{"formula": "InGaZnO₄ (R3m) containing 3.1×10²¹ cm⁻³ of Ti_Zn defects (25% of Zn sites)", "case": "Ga and Zn on separate crystal planes, periodically arranged neutral dopants, cell fixed to the undoped r2SCAN one, spin-orbit interaction omitted", "xc": "r2SCAN meta-GGA", "remark": "not checked against measurements; dopant states pin the Fermi level, so the carrier count is an estimate; the valence band edge is ill-defined", "mean energy of the second-lowest majority-spin Ti d level in the conduction band (above the valence band edge) [eV]": 5.24, "bottom of the second-lowest majority-spin Ti d level in the conduction band (above the valence band edge) [eV]": 4.80, "top of the second-lowest majority-spin Ti d level in the conduction band (above the valence band edge) [eV]": 6.41, "filling of the second-lowest majority-spin Ti d level in the conduction band [%]": 0.0, "share on Ti of the second-lowest majority-spin Ti d level in the conduction band [%]": 60}
{"formula": "monoclinic β-Ga₂O₃ (C2/m) with 2.5% of the Ga atoms replaced by Ti (9.5×10²⁰ cm⁻³)", "case": "ordered array of neutral impurities, 6 nearest-neighbor O, pure host's r2SCAN lattice, spin-orbit coupling neglected", "xc": "r2SCAN meta-GGA", "remark": "not checked against measurements; dopant states pin the Fermi level, so the carrier count is an estimate", "mean energy of the second-lowest majority-spin Ti d level in the conduction band (above the valence band edge) [eV]": 4.49, "bottom of the second-lowest majority-spin Ti d level in the conduction band (above the valence band edge) [eV]": 4.32, "top of the second-lowest majority-spin Ti d level in the conduction band (above the valence band edge) [eV]": 4.71, "filling of the second-lowest majority-spin Ti d level in the conduction band [%]": 0.0, "share on Ti of the second-lowest majority-spin Ti d level in the conduction band [%]": 78}